Computed values

## CuAu5, (010)-oriented film, t_film ≈ 8 Å, surface ∥ parent {11-20}_hex, Ag replacing the outermost Au
vdW-DF-cx results
remark: doubtful
DOS within ~0.2 eV of E_F: 0.369 states/eV per atom

## (11-20)-oriented AlZn2Ba surface (R3m, no. 160), film 4.3 angstroms in thickness
vdW-DF-cx results
remark: doubtful
DOS within ~0.2 eV of E_F: 0.968 states/eV per atom

## PtSi, (110) film, about 8 Å thick, with Ge for the outermost Si
HISS results
DOS within ~0.2 eV of E_F: 0.227 states/eV per atom

## RhCu2In (I-4m2)
DFT (PBEsol) results
DOS within ~0.2 eV of E_F: 0.345 states/eV per atom
average Fermi velocity: 7.391 10⁵ m/s
Hill shear modulus: 48.09 GPa
E_Hill: 131.5 GPa
elastic tensor component C11: 196.5 GPa
elastic tensor component C12: 142.3 GPa

## Pd5Pt (P-6m2, no. 187)
DFT (PBEsol) results
DOS within ~0.2 eV of E_F: 2.240 states/eV per atom
Hill shear modulus: 49.19 GPa
E_Hill: 137.2 GPa
elastic tensor component C11: 310.1 GPa
elastic tensor component C12: 199.0 GPa
elastic tensor component C13: 153.1 GPa

## (11-20)-oriented V2NbC2 surface (R-3m, no. 166), film 9.0 angstroms in thickness
DFT (PBEsol) results
DOS within ~0.2 eV of E_F: 0.708 states/eV per atom

## (100)-oriented AgCs2F4 surface (I4/mmm, no. 139), film 11.1 angstroms in thickness
DFT (r2SCAN) results
DOS within ~0.2 eV of E_F: 0.400 states/eV per atom

## Al4Fe3Mn2 (P-3m1, no. 164)
DFT (r2SCAN) results
DOS within ~0.2 eV of E_F: 0.524 states/eV per atom
DOS spin polarization near E_F: -12.95 %
largest local spin magnetic moment μ_spin: 3.103 Bohr magnetons